Computed values

According to r2SCAN-D4/SMD//B3LYP-D4, the hydrolysis of the Si–F bond of Si(OH)3-F in water (1 further explicit water, in pure water, associative path) (remark: this method missed its lab check) has a Δ‡G at 25 °C (greatest increase from the reactants or any preceding local minimum) of 86.7 kJ/mol and a common logarithm of the transition-state theory (TST) rate per bond per second in pure water at 25 °C of -2.4. According to r2SCAN-D4/SMD//B3LYP-D4, the aqueous cleavage of the Si-O bond of Si(NH2)2(OH)-OSiH3 (a cluster model of silicon oxynitride) by HF with HCl (3 further explicit waters, etchant at 1 mol/L, its parts already together, associative path) (remark: this method missed its lab check; probably overstates the barrier, as another protonated group would leave first; another path, with a much lower barrier, may be taken instead) has a Δ‡G at 25 °C (greatest increase from the reactants or any preceding local minimum) of 32.5 kJ/mol and a common logarithm of the transition-state theory (TST) rate per bond per second with 1 molar pre-associated etchant at 25 °C of 7.1. At the LC-ωPBE-D3(BJ)/SMD//B3LYP-D4 level, hydrolysis of the Si–N bond in the silicon nitride cluster model SiF3-N(SiH3)2 by water in aqueous solution (no further explicit waters, etchant at 1 mol/L, associative path) (remark: this method missed its lab check; ωB97M-V's Si-N barriers are far below those from measured etch rates) shows a Δ‡G at 25 °C (greatest increase from the reactants or any preceding local minimum) of 110.9 kJ/mol and a common logarithm of the transition-state theory (TST) rate per bond per second in pure water at 25 °C of -6.6. At the LC-ωPBE-D3(BJ)/SMD//B3LYP-D4 level, the aqueous oxidation of the Si-B bond of SiH2(OH)-BH3⁻ (a cluster model of boron-doped silicon) by H2O2 with F⁻ (3 further explicit waters, etchant at 1 mol/L, its parts already together, one-step oxidation) (remark: this method missed its lab check; continuum solvation is poor at so high a charge) shows a Δ‡G at 25 °C (greatest increase from the reactants or any preceding local minimum) of 151.7 kJ/mol and a common logarithm of the transition-state theory (TST) rate per bond per second with 1 molar pre-associated etchant at 25 °C of -13.8. At the LC-ωPBE-D3(BJ)/SMD//B3LYP-D4 level, the aqueous cleavage of the Si-O bond of Si(OSiH3)2(O⁻)-OSiH3 (a cluster model of SiO2 in an alkali) by water (3 further explicit waters, in pure water, associative path) (remark: this method missed its lab check) shows a Δ‡G at 25 °C (greatest increase from the reactants or any preceding local minimum) of 74.7 kJ/mol and a common logarithm of the transition-state theory (TST) rate per bond per second in pure water at 25 °C of -0.3. At the LC-ωPBE-D3(BJ)/SMD//B3LYP-D4 level, aqueous-phase oxidation of the Si-Si bond of SiF3-Si(GeH3)3 (SiGe cluster model) by HO2⁻ (3 further explicit waters, etchant at 1 mol/L, a second alternative to the lowest path found, multistep oxidation) (remark: this method missed its lab check; rough, as a constrained structure stands in for a saddle) shows a Δ‡G at 25 °C (greatest increase from the reactants or any preceding local minimum) of 106.8 kJ/mol. According to DLPNO-CCSD(T)/CBS//B3LYP-D4 plus ωB97M-V/SMD solvation, the Si-H bond cleavage of cluster SiH2(CH3)-H (H-rich SiC or SiCO model) by OH⁻(aq) (3 further explicit waters, etchant at 1 mol/L, associative path) (remark: this method missed its lab check) has a Δ‡G at 25 °C (greatest increase from the reactants or any preceding local minimum) of 72.1 kJ/mol and a log10 of the Eyring rate constant per bond (s⁻¹) at 25 °C and 1 M etchant of 0.2. According to DLPNO-CCSD(T)/CBS//B3LYP-D4 plus ωB97M-V/SMD solvation, the aqueous cleavage of the Si-N bond of Si(NH2)F2-NHSiH3 (a cluster model of silicon nitride) by two HF (3 further explicit waters, etchant at 1 mol/L, its parts already together, associative path) (remark: this method missed its lab check; probably overstates the barrier, as another protonated group would leave first; rough, as its top isn't a saddle; ωB97M-V's Si-N barriers are far below those from measured etch rates) has a Δ‡G at 25 °C (greatest increase from the reactants or any preceding local minimum) of 48.4 kJ/mol and a common logarithm of the transition-state theory (TST) rate per bond per second with 1 molar pre-associated etchant at 25 °C of 4.3.